First-principles data

Task: estimate the PBEsol on HSE06 geometries result for Bi on Ge's site next to P on Ge's site in diamond-cubic Ge (space group Fd-3m) (at the measured lattice, charge +1, spin 1/2, about Cs symmetry, nucleus: P with 3 Ge at 2.37 to 2.38 Å and 1 Bi at 2.76 Å, part of the defect and with the most spin) (remark: this charge is never the stable one; the isotropic part lacks core polarization; in a test radical the isotropic part was over 25% off the all-electron value).
Answer: isotropic ³¹P hyperfine coupling constant 344 MHz and anisotropic part of the ³¹P hyperfine tensor, (A∥ − a_iso)/2 46.8 MHz

Task: estimate the hybrid DFT (HSE06) result for a missing indium atom next to phosphorus on the indium site in indium monophosphide (charge 0, spin 1/2, about Cs symmetry, nucleus: P with 4 In at 2.56 to 2.57 Å, 4.06 Å from the atom with the most spin) (remark: a lower, rearranged state exists; the isotropic part lacks core polarization).
Answer: isotropic ³¹P hyperfine coupling constant 30.4 MHz and anisotropic part of the ³¹P hyperfine tensor, (A∥ − a_iso)/2 14.2 MHz

Q: What does r2SCAN on HSE06 geometries give for P on Si's site next to Sc on Si's site in 4H-SiC (space group P63mc) (4H polytype, charge +1, spin 1/2, on the quasi-cubic site of Si and the quasi-cubic site of Si, about C1 symmetry, nucleus: P with 4 C at 1.75 to 1.83 Å, part of the defect, 5.14 Å from the atom with the most spin) (remark: the isotropic part lacks core polarization)?
A: The isotropic ³¹P hyperfine coupling constant is 1.82 MHz and the anisotropic part of the ³¹P hyperfine tensor, (A∥ − a_iso)/2 is 0.36 MHz.

Task: estimate the hybrid DFT (HSE06) result for Ti on Ga's site in zinc-blende GaP (space group F-43m) (charge -1, spin 1, about Td symmetry, nucleus: P with 3 Ga at 2.33 Å and 1 Ti at 2.45 Å, 2.45 Å from the atom with the most spin, mean of 4 alike) (remark: the isotropic part lacks core polarization).
Answer: isotropic ³¹P hyperfine coupling constant -48.6 MHz and anisotropic part of the ³¹P hyperfine tensor, (A∥ − a_iso)/2 -0.82 MHz